Computed values

| compound | symmetry | system | functional | remark | ³¹P Fermi contact hyperfine constant [MHz] | anisotropic part of the ³¹P hyperfine tensor, (A∥ − a_iso)/2 [MHz] |
|---|---|---|---|---|---|---|
| zinc-blende GaP | F-43m | Mg on Ga's site next to a vacancy of P, charge +1, spin 1/2, about C3v symmetry, nucleus: P with 4 Ga at 2.36 Å, 5.77 Å from the atom with the most spin, mean of 6 alike | HSE06 | this charge is never the stable one; the isotropic part lacks core polarization | 13.4 | 1.23 |
| zinc-blende InP | F-43m | Si on In's site next to a vacancy of P, charge +1, spin 1/2, about Cs symmetry, nucleus: P with 4 In at 2.54 to 2.59 Å, 6.62 Å from the atom with the most spin, mean of 2 alike | HSE06 | the isotropic part lacks core polarization | 47.7 | 5.45 |
| 4H-SiC | P63mc | B on C's site next to P on C's site, 4H polytype, charge +1, spin 1/2, on the quasi-cubic site of C and the quasi-cubic site of C, about C1 symmetry, nucleus: P with 4 Si at 2.15 to 2.17 Å, part of the defect, 3.02 Å from the atom with the most spin | PBEsol on HSE06 geometries | the isotropic part lacks core polarization; in a test radical the isotropic part was over 25% off the all-electron value | 56.1 | 34.4 |